polar o-Hf0.5Zr0.5O2 with 3.12% of the cations replaced by Mg and 1.56% of the O sites left vacant as compensation, biaxially strained (-1%) (111) film, single Zr16Hf15MgO63 SQS, coherent polarization reversal by exchange of the polar and nonpolar spacer layers
functional: r²SCAN+rVV10
volume per cation site (TS): 33.42 Å3
calculated bandgap energy (at the transition state): 4.3 eV

gas-phase reaction BiH2(SH) → BiH + H2S
functional: r²SCAN-D4//PBE0-D3(BJ)
remark: not checked against measurements; spin-orbit coupling is treated only roughly
enthalpy change of the reaction at 298 K: 51.6 kJ/mol

HCOOH adsorbed on the W (110) facet
functional: rev-vdW-DF2
remark: this method missed its lab check on binding energies
free energy of adsorption with harmonic vibrational contributions at 200 °C and 10 Pa: -0.46 eV
free energy of adsorption with harmonic vibrational contributions at 300 °C and 10 Pa: -0.18 eV
free energy of adsorption with harmonic vibrational contributions at 400 °C and 10 Pa: 0.09 eV

H-Ge(110) surface with each top Ge atom singly terminated, etch step (*Ge)(*GeH)2GeF + HF(g) + NH3(g) → (*Ge)(*GeH)GeF2 + *GeH2 + NH3(g) (HF breaking the Ge-Ge chain bond, with NH3 as the proton's relay), lateral cell size: 1.36 nm²
functional: r²SCAN+rVV10
remark: not checked against measurements
combined adsorption energy E_ads of both molecules in the pre-reaction complex (negative if favourable): -1.02 eV
E(separated products) − E(separated reactants): 0.39 eV
reaction energy before product desorption (relative to isolated reactants): 0.14 eV
E_des of the gaseous product: 0.25 eV